DFT results

formula	symmetry	system	theory	remark	result
gallium nitride (GaN)	-	V$_{N}$-As$_{N}$ associate, charge +1, atom: Ga with 2 N at 1.96 Å, 1 As at 2.28 Å and 1 Ga at 2.69 Å, 1.7 Å from the defect	r²SCAN ΔSCF	such values missed their lab check, which had only other elements	core-level Ga 2p binding-energy shift (relative to the perfect crystal) 0.33 eV; initial-state part of the Ga 2p shift (relative to the perfect crystal) 0.90 eV; final-state (screening) part of the Ga 2p shift (relative to the perfect crystal) -0.57 eV
non-crystalline In–Ga–Zn oxide with [In]:[Ga]:[Zn] = 1:4:1	-	Ga atom (bonded to 4 O; 3.23 Å from the defect) at interstitial H (charge -1; as H on metal; nearest metals Ga at 1.6 Å, Ga at 2.2 Å, Ga at 3.2 Å, Ga at 3.3 Å and In at 3.4 Å)	HSE06 on r²SCAN geometries	such values missed their lab check; a learned potential made the glass; usually not the lowest form at this charge; includes a lasting rearrangement of the glass	quadrupole coupling C_Q of ⁷¹Ga 19.7 MHz
In-Ga-O in the amorphous phase (In:Ga at. ratio 3:1)	-	O atom (neighbours In at 2.07 Å (which has 4 O), In at 2.15 Å (6 O), In at 2.20 Å (6 O); 2.83 Å from the defect) at an O vacancy (charge 0; the missing O was bonded to 2 In and 1 Ga; nearest metals Ga at 1.6 Å, In at 2.0 Å, In at 2.2 Å, Ga at 3.0 Å and In at 3.5 Å)	r²SCAN with half a core hole	such values missed their lab check; a learned potential made the glass	shift of the onset of the O K-edge absorption (relative to the same atom without the defect) -0.75 eV; shift of the centroid of the O K-edge absorption (relative to the same atom without the defect) -0.32 eV
F/a-Al$_2$O$_3$ at 7.2 F atoms nm⁻²	-	surface O atom (bonded to 2 Al; 4.2 Å below the adsorbate-free surface's top heavy atom) beside intact adsorbed ZrCl4, at a coverage of 0.90/nm²	r²SCAN+rVV10	one small patch, and a learned potential made the glass; the surface is metastable, as it has a lower form; a bond of the surface opens	bond length O-Al 1.79 Å
rock-salt MgO	-	(111) film clamped to the lattice of TiN, space group Fm-3m, pseudocubic axes a ≤ b ≤ c, single domain at 0 K and fixed strain	DFT (PBEsol)	not checked against measurements; functionals give different space groups; r2SCAN+rVV10 misses the rise in permittivity seen in real (Be,Mg)O films	permittivity between fields of ±1 MV/cm (normal to the film) 10.0; polarization induced by 1 MV/cm (normal to the film) 0.80 μC/cm²; energy density stored at 1 MV/cm (normal to the film) 0.40 J/cm³
non-crystalline In–Ga–Zn oxide with [In]:[Ga]:[Zn] = 2:3:1	-	O atom (bonded to 1 In, 2 Ga and 1 Zn; 3.17 Å from the defect) at interstitial H (charge -1; as a hydroxyl; nearest metals Zn at 2.5 Å, Ga at 2.5 Å, Ga at 2.6 Å, Ga at 2.8 Å and Ga at 3.2 Å)	LAK on r²SCAN geometries	such values missed their lab check; a learned potential made the glass; metals trap two of the electrons, and in HSE06 such forms are almost never as stable as charge +1	quadrupole coupling C_Q of ¹⁷O -3.57 MHz
reaction Al(CH3CH(CH2)CH3)2(Me-amd)* → Al(CH3CH(CH2)CH3)2* + Me-amd* on Al-terminated θ-CuAl2(001)	-	Me-amd: N,N'-dimethylacetamidinate	harmonic transition-state theory on RPBE//rev-vdW-DF2	the path may rise further; only an estimate, as no saddle converged	log10 of the backward rate constant in s⁻¹ (300 °C, per site at unit coverages) -2.5; log10 of the reaction probability per collision from the gas (300 °C) -19.6
gas-phase dissociation Ti(OiPr)2 → Ti(OiPr) + OiPr	-	-	PBE0-D3(BJ)//ωB97X-D3(BJ)	not checked against measurements; a ground state's spin is unsure	bond dissociation energy at 0 K 4.85 eV
4H-SiC	-	Ba$_{C}$ defect, substitutional site 2b, coordination number 4 with Si ligands, mean bond length at the site 1.88 Å	r²SCAN with HSE06 band edges	a charge may not be stable	zero phonon line (hole capture at charge +1) 1.94 eV; relaxation energy (hole capture at charge +1) 0.23 eV; mean phonon energy (hole capture at charge +1) 78 meV; lower bound on the Huang Rhys factor (hole capture at charge +1) 2.9; classical barrier to nonradiative capture (hole capture at charge +1) 3.26 eV; emission width at 300 K (hole capture at charge +1) 0.33 eV
rutile SnO$_2$	P4$_2$/mnm, No. 136	H$_{i}$-In$_{Sn}$ associate, charge 0, C1 symmetry, local vibrational mode: the highest of 3, mainly a stretch of O-H	r2SCAN meta-GGA	-	isotope shift of the harmonic wavenumber (D in place of the defect's H) -932.5 cm-1; harmonic H/D wavenumber ratio (D in place of the defect's H) 1.374; isotope shift of the harmonic wavenumber (¹⁸O in place of ¹⁶O at an O 0.98 Å from the defect's H) -11.0 cm-1
heavily In-doped Si$_3$Ge (P-4m2) with 1.56% substitution on the Ge sublattice (1.9×10²⁰ cm⁻³)	-	ordered alloy, neutral dopants in a periodic supercell, undoped r2SCAN lattice parameters, without SOC	r2SCAN meta-GGA	not checked against measurements	Fermi level below the valence band edge (undoped host with as many holes in rigid bands) 0.124 eV; density of states at the Fermi level (undoped host with as many holes in rigid bands) 2.6e+21 per eV per cm³
Ti(CH3NCH2)(N(CH3)2) adsorbed on Si-terminated C54-TiSi2(111)	-	-	rev-vdW-DF2	-	shortest bond from adsorbate Ti to surface Si 2.65 Å; shortest bond from adsorbate Ti to surface Ti 2.71 Å; shortest bond from adsorbate C to surface Ti 2.47 Å; shortest bond from adsorbate N to surface Si 1.83 Å; Ti-C bond length within the adsorbate 2.16 Å; longest Ti-N bond length within the adsorbate 2.19 Å
AlN(10-10) with coadsorbed OH and H, one on each first-layer Al and N atom, respectively	-	Hf atom (in C6H18HfN3; bonded to 3 N, and to 2 O of the surface) of the adsorbed product of the step O-H* + Hf(NMe2)4 → O-Hf(NMe2)3* + HNMe2, at a coverage of 1.08/nm²	PBEsol ΔSCF on r²SCAN+rVV10 geometries	not checked against measurements; the surface is metastable, as it has a lower form; the product may have lower forms; less sure for a transition metal in a compound	core-level Hf 4f7/2 binding-energy shift (relative to Hf bonded to 4 N in gaseous Hf(NMe2)4) -0.54 eV
zinc oxide (ZnO)	-	V$_{Zn}$-F$_{O}$ associate, charge +1, spin 1, about Cs symmetry, nucleus: O with 3 Zn at 2.00 to 2.02 Å, with the most spin, mean of 2 alike	HSE06 hybrid DFT	-	principal ¹⁷O hyperfine value (smallest in size) 35.6 MHz; principal ¹⁷O hyperfine value (middle in size) 35.8 MHz; principal ¹⁷O hyperfine value (largest in size) -152 MHz; core-polarization part of the isotropic ¹⁷O hyperfine coupling 53.9 MHz
amorphous InGaZnO4 of low density (5.53 g/cm³)	-	O atom (bonded to 1 In, 1 Ga and 2 Zn; 2.94 Å from the defect) at interstitial H (charge +1; as a hydroxyl; nearest metals Zn at 2.5 Å, Zn at 2.5 Å, In at 2.8 Å, Zn at 3.4 Å and In at 3.5 Å)	r2SCAN meta-GGA	such values missed their lab check; a learned potential made the glass	quadrupole coupling C_Q of ¹⁷O -2.53 MHz; field-gradient asymmetry η 0.42
conversion of Co(CH$_3$NC(CH$_2$)NCH$_3$) to Co plus CH$_3$NC(CH$_2$)NCH$_3$ (all adsorbed) on a CoSi$_2$(111) slab terminated by Si atoms	-	-	rev-vdW-DF2	this method missed its lab check; no saddle was found on the path	energy of the proposed path's top above the adsorbed reactant 0.14 eV